DFT (LDA) run on antiparallel bilayer of WS2 on MoS2 midway between AbA BaB and AbA CbC stacking, sites lettered from the bottom, anions in capitals, strained to a common lattice (remark: not checked against measurements) finished: total energy relative to the AbA BaB configuration = 27.47 meV per unit cell, interlayer gap Δz between the interfacial atomic planes = 3.100 angstrom, out-of-plane potential difference (top minus bottom, in vacuum) = 33.9 mV
DFT (r2SCAN) run on monoclinic HfO₂ (P2₁/c, #14), boron interstitial (Bᵢ), in its lowest form at each charge (remark: not checked against measurements) finished: (+3/+1) charge transition level above the VBM = 3.07 eV, rate of change with pressure of E_T − E_V for the (+3/+1) level = -2 meV/GPa, pressure coefficient of the depth of the (+3/+1) charge transition level below the conduction band edge = 8 meV/GPa
PBEsol ΔSCF on r2SCAN+rVV10 geometries run on amorphous Al₂O₃ surface at a coverage of 7.2 OH per nm², N atom (bonded to 2 C and Mo; accepting an H bond from O; one of 2 alike) of intact adsorbed Mo(NMe2)4, coverage 0.90 per nm² (remark: not checked against measurements; one small patch, and a learned potential made the glass; the surface is metastable, as it has a lower form; at best metastable, as a reacted form is lower) finished: core-level N 1s binding-energy shift (relative to N bonded to 2 C and Mo in gaseous Mo(NMe2)4) = 0.26 eV
TASK run on As(Ga)3 dangling-bond defect near the GaAs(110)/HfO₂ interface, 1.1 Å into the GaAs from interface 2, the lower (110) face of GaAs against HfO2 (remark: one site in one model; shallow levels aren't counted) finished: equilibrium charge state with E_F = E_VBM of GaAs = 0.00 e, stable charge q at the GaAs conduction-band edge Fermi level position = -1 e
rev-vdW-DF2 run on SiOC(CH₃)(CHC(CH₃)(O))* on Si-terminated PtSi(011) (b < a < c setting) finished: Bader net charge Q_ads = -0.77 e, ΔΦ (after minus before adsorption) at one adsorbate per 1.58 nm² = -0.39 eV, harmonic ν_max of the adsorbate = 3063 cm^-1
r2SCAN+rVV10 run on p(2×2)-O/Ir(111) (0.25 ML, fcc hollow), Zn atom (in C2H5Zn; bonded to C, and to 3 Ir of the surface) of reacted ZnEt2 (split into C2H5Zn (on Ir) and C2H5 (on Ir)), coverage 0.98 per nm² (remark: other products may be lower) finished: Zn–C bond length = 1.94 angstrom, smallest r(Zn–Ir) to a substrate atom = 2.58 angstrom, longest Zn–Ir(surf) bond length = 2.67 angstrom, z − z(top heavy atom of the adsorbate-free surface) = 0.9 angstrom
DFT (r2SCAN) run on wurtzite AlN with Lu on 33.3% of the cation sites, stress-free, one quasi-random Al32Lu16N48 cell, uniform polarization reversal through the layered hexagonal structure (remark: the same calculation in r2SCAN+rVV10 missed its lab check; real films switch at far lower fields) finished: intrinsic coercive field from the maximum slope of the switching path, forward = 20.3 MV/cm, ideal coercive field from the steepest point of the switching energy profile, backward = 20.4 MV/cm
r2SCAN+rVV10 run on Sb3/Mo(110), lowest form found, unreacted with the surface (remark: this method missed its lab check) finished: energy per atom to break the cluster up completely into isolated adatoms on the surface = -0.16 eV, detachment energy of one atom to an isolated adatom = -0.24 eV, mean adsorption energy per atom relative to free atoms (positive = exothermic) = 4.71 eV
B2GP-PLYP-D3(BJ)//ωB97X-D3(BJ) run on gaseous TaBr, name: tantalum monobromide (remark: not checked against measurements; spin-contaminated) finished: VDE of the anion = 1.50 eV
transition-state theory on r2SCAN+rVV10 run on a-SiO₂ with a surface OH coverage of 4.1 per nm², MoCl5 adsorbed on a full inhibitor layer of butanoic acid (bound by nPrCOOH + OH* → C4H7O2* + H2O; 3.4 per nm²), less one molecule per cell,, 1.45 nm² cell (remark: not checked against measurements; one patch of a glass that a learned potential made; the slab has a lower form; with estimated vibrations) finished: molecular desorption activation energy from the local Arrhenius slope at 400 °C = 1.13 eV, log10 A (s⁻¹), molecular desorption, 400 °C = 17.8, log10 of the first-order rate constant for molecular desorption in s⁻¹ at 250 °C = 6.9, log10 of the first-order rate constant for molecular desorption in s⁻¹ at 400 °C = 9.3, log10 of the first-order rate constant for molecular desorption in s⁻¹ at 550 °C = 10.8
r2SCAN+rVV10 on rescaled r2SCAN geometries run on AlCo (Pm3̄m, #221), Cl trapped at a vacancy of Co, Cl next to 8 Al and 5 Co, including the vacancy's formation, Cl taken from HCl with release of H2, removed Co referred to the pure element (remark: not checked against measurements; run without spin, though r2SCAN would give the crystal moments) finished: solution energy E_sol excluding zero-point energy = 5.62 eV, ΔE_sol (with r2SCAN ZPE correction) = 5.60 eV
hybrid DFT (HSE06) run on zinc-blende SiGe (F-43m), Cu on Si's site, an ordered alloy, in its lowest form at each charge (remark: not checked against measurements) finished: variation in defect formation energy with Fermi level at the top of the valence band, charge state -2, isotropic volume change of -1.5% = -3 meV, variation in defect formation energy with Fermi level at the top of the valence band, charge state -2, isotropic volume change of +1.5% = -1 meV, ΔE_f at -2% biaxial strain in the (001) plane, lowest-energy defect orientation, q = -2, E_F = E_VBM = -299 meV, ΔE_f at +2% biaxial strain in the (001) plane, lowest-energy defect orientation, q = -2, E_F = E_VBM = -499 meV, formation enthalpy change of the defect in charge state -2 with uniaxial loading along [110] to +1% strain, preferred orientation, Fermi energy at the valence-band edge = -119 meV
DFT (PBEsol) run on P42/nmc tetragonal Hf₀.₅Zr₀.₅O₂, Mg on 3.12% of cation sites, compensating O vacancies on 1.56% of O sites, clamped to the polar phase's (111) plane at 0% biaxial strain, in its own lowest orientation, one quasi-random Zr16Hf15MgO63 cell (remark: the same calculation in r2SCAN+rVV10 missed its lab check) finished: direction-averaged clamped-strain static permittivity = 58.7, static permittivity normal to the film at fixed strain, with its fourfold axis at about 55° to the film's normal = 64.4, smallest principal component of the clamped static dielectric tensor = 20.2, intermediate principal component of the static permittivity tensor (clamped) = 68.9, highest principal component of the static clamped-strain permittivity = 87.1
HSE06 ΔSCF on r2SCAN+rVV10 geometries run on β-Si3N4(0001) with 6.0 NH2 and 6.0 NH per nm², N atom (in CH5AlN; bonded to 2 H and Al; accepting 3 H bonds from N) of the adsorbed product of the step N-AlMe2* + NH3 → N-AlMe(NH2)* + CH4 (earlier: AlMe3 monomer binds at N-H and loses Me as CH4), coverage 0.67 per nm² (remark: its lab check passed, but had no case like this; the product may have lower forms) finished: N 1s core-level binding energy (CLBE, from the surface's pre-adsorption vacuum level, aligned to one measured peak) = 401.72 eV, N 1s CLS relative to the substrate component = 1.28 eV
optB88-vdW on rev-vdW-DF2 geometries run on bare Au(111) surface, ordered monolayer of the carboxylic acid C19H38O2 (R-COOH → RCOO* + ½ H2, R = octadecyl) (remark: not checked against measurements; without the herringbone reconstruction; a small difference, which magnifies errors) finished: differential reaction energy per molecule from 3.92 to 4.58 molecules/nm² (negative = favorable) = -2.1 eV, differential reaction energy per molecule from 4.58 to 5.49 molecules/nm² (negative = favorable) = -2.3 eV
r2SCAN+rVV10 run on (Y,Si):ZrO₂, tetragonal P42/nmc, 6.25% Y plus 3.12% Si cation-site substitution with compensating vacancies on 1.56% of O sites, stress-free, one quasi-random Zr29Y2SiO63 cell (remark: not checked against measurements) finished: bulk modulus (Voigt–Reuss–Hill average) = 185 GPa, isotropic aggregate shear modulus, (G_V + G_R)/2 = 63 GPa
r2SCAN ΔSCF on r2SCAN+rVV10 geometries run on clean Ru(0001) surface, surface Ru atom (bonded to 9 Ru, and to O and C of the adsorbate; level with the adsorbate-free surface's top heavy atom) beside reacted W(CO)6 (split into C5O5W (on Ru) and CO (on Ru)), coverage 0.99 per nm² (remark: its lab check passed, but had no case like this; other products may be lower) finished: E_B(Ru 3d5/2) (E_F = 0, calibrated to one experimental line) = 279.86 eV, Ru 3d5/2 CLS relative to the substrate component = -0.13 eV, initial-state term of ΔE_B(Ru 3d5/2) relative to the substrate line = -0.09 eV, Ru 3d5/2 final-state shift vs. the substrate line = -0.04 eV
DFT (r2SCAN) run on amorphous Ga-Zn oxide (Ga:Zn = 2:1), Zn atom (bonded to 3 O; to 4 O without the defect; 1.53 Å from the defect) at an O vacancy holding one H (charge -1; as H on metal; the missing O was bonded to 2 Ga and 1 Zn; nearest metals Ga at 1.4 Å, Zn at 1.5 Å, Ga at 2.1 Å, Zn at 3.1 Å and Ga at 3.3 Å) (remark: not checked against measurements; a learned potential made the glass; metals trap two of the electrons, and in HSE06 such forms are almost never as stable as charge +1; without the cell's charged background, about 0.2 eV higher per unit of positive charge; with the core hole its sign may differ) finished: initial-state Zn 1s core-level shift (CLS) from the mean Zn binding energy in the defect-free film = 0.12 eV, Zn 1s BE shift (initial state only, same atom, defective minus pristine) = 0.52 eV
LAK on r2SCAN geometries run on amorphous mixed oxide of indium, gallium and zinc in the atomic proportions 2:1:3, Zn atom (neighbours O at 1.90, 1.92, 1.99 and 2.12 Å; nearest metal Ga at 2.83 Å; 6.59 Å from the defect) at an O vacancy (charge +1; the missing O was bonded to 3 In and 1 Zn; nearest metals In at 2.3 Å, In at 2.4 Å, Zn at 2.5 Å, In at 2.8 Å and Ga at 3.0 Å) (remark: a learned potential made the glass; this form is never the stable one in HSE06) finished: integrated s spin density within the atom's PAW sphere = -0.002 electrons, atomic p spin population (PAW sphere) = -0.002 electrons, d-orbital spin population in the atom's PAW sphere = 0.004 electrons
DFT (r2SCAN) run on CuAl2 (I4/mcm), Mo on Al's site, θ phase structure, 96-site supercell finished: QTAIM atomic charge q(Mo) = -0.53 e, d_min(Mo-Al) = 2.54 angstrom, off-center displacement of Mo = 0.44 angstrom, Mo coordination number (CN) = 9, Ω_rel = -2.0 Å3, minimum principal value of the elastic dipole tensor P_ij = -1.9 eV
HSE06 on r2SCAN geometries run on amorphous In-Ga-Zn oxide (In:Ga:Zn = 4:1:1), O atom (bonded to 3 In; 2.73 Å from the defect) at interstitial H (charge -1; as H on metal; nearest metals Zn at 1.7 Å, In at 2.1 Å, Ga at 2.2 Å, In at 3.2 Å and In at 3.7 Å) (remark: such values missed their lab check; a learned potential made the glass; usually not the lowest form at this charge; includes a lasting rearrangement of the glass) finished: C_Q (e²qQ/h) of ¹⁷O = 6.30 MHz
hybrid DFT (HSE06) run on monoclinic ZrO₂, chlorine substitutional on oxygen (ClO), charge 0, spin 1/2, on the O site with 3 Zr at a mean 2.09 Å, about C1 symmetry, nucleus: Zr with 7 O at 2.06 to 2.30 Å, 5.58 Å from the atom with the most spin (remark: hardly checked against measurements for such a metal; much of the isotropic part may be the PAW potential's error; the isotropic part is numerically unsure by about 3 MHz; the orbital term is left out, and may be large; the isotropic part lacks core polarization) finished: isotropic hyperfine parameter a for zirconium-91 = -5.10 MHz
ωB97M-V//ωB97X-D3(BJ) run on bond scission in a free Co(CO)(NO)(N₂) molecule to form Co(CO)(N₂) and NO (remark: not checked against measurements; the double hybrid and the other functionals disagree; spin-contaminated) finished: 0 K bond dissociation energy = 1.45 eV
DFT (r2SCAN) run on O vacancy with added NH near the a-Al₂O₃/a-In₃GaZn₂O₈ interface, 0.4 Å into the amorphous In3GaZn2O8 from interface 1 (remark: one site in one model; the glass itself may hold the carrier; includes a wider rearrangement of the stack; the same calculation in HSE06 missed its lab check) finished: +3/0 CTL referenced to the VBM of amorphous In₃GaZn₂O₈ = 0.65 eV
r2SCAN-D4//ωB97X-D3(BJ) run on electron attachment to an isolated RuF₂(OH) molecule with dissociation into neutral RuF₂ and the OH⁻ anion (remark: not checked against measurements) finished: thermodynamic threshold energy at 0 K = 1.06 eV
HSE06 (relaxed in HSE06) run on O_i in a-In-Ga-O (In:Ga = 2:1), at a site where it rests at charge 0 as a peroxide ion, with O bonded to Ga at 2.02 Å, Ga at 2.02 Å, In at 2.30 Å, and O bonded to In at 2.20 Å, In at 2.21 Å (remark: a learned potential made the glass; not checked against measurements, and a related check on crystals missed; the RPA puts such levels lower in energy; one site in one model) finished: (0/−2) charge transition level below the CBM = 0.76 eV
r2SCAN + T-matrix and Boltzmann transport run on 4H-SiC (P63mc), Co on C's site, 4H polytype, quasi-cubic (k) C site, charge +1, Co relaxed off the site, like an interstitial beside a vacancy, no free-carrier scattering, 1e20 defects/cm³ (remark: this method missed its lab check on dopants that give free carriers; the defect's scattering is probably a little low) finished: 300 K lattice thermal conductivity k_⊥c = 137 W m-1 K-1, c-axis lattice thermal conductivity κ_L at room temperature = 130 W m-1 K-1
r2SCAN + transition-state theory with a kT/h prefactor run on O vacancy near the interface of amorphous Al₂O₃ on bixbyite In₂O₃(001), 0.0 Å into the bixbyite In2O3 from interface 1, total charge +2, reaction: H in the O vacancy + H on a nearby anion → the vacancy + H2 (remark: one path at one site in one model; not checked against measurements) finished: log10(k_forward [s⁻¹]), ZPE included, at 125 °C = -2.6, log10(k_forward [s⁻¹]), ZPE included, at 400 °C = 4.0
ωB97X-D3(BJ) run on gas-phase ligand substitution of HfF₄ with SiH₃N(CH₃)₂, giving Hf(N(CH₃)₂)F₃ and releasing SiH₃F finished: 298 K reaction entropy at 1 bar = 6.7 J/(mol K), reaction zero-point energy change ΔE_ZPE = -1.3 kJ mol⁻¹
LAK on r2SCAN geometries run on amorphous mixed oxide of indium, gallium and zinc in the atomic proportions 5:1:3, O atom (bonded to 3 In and 1 Zn; 2.80 Å from the defect) at interstitial H (charge +1; as a hydroxyl; nearest metals In at 2.5 Å, In at 2.6 Å, In at 2.7 Å, In at 2.7 Å and In at 3.0 Å) (remark: such values missed their lab check; a learned potential made the glass) finished: C_Q (e²qQ/h) of ¹⁷O = 3.56 MHz
ωB97M-V//ωB97X-D3(BJ) run on gaseous OsOF3⁺, cation of: trifluorooxoosmium finished: 2S+1 (ground state) = 3
r2SCAN+rVV10//rev-vdW-DF2 run on the reaction Ti(CH3CH(CH3)O)3* → Ti(CH3CH(CH3)O)2* + CH3CH(CH3)O* on Si-terminated C49-TiSi2(021) (axes a < c < b) (remark: this method puts whole depositions too far uphill; the surface itself rearranges) finished: reaction energy E_rxn, non-interacting separate adsorbates = -0.56 eV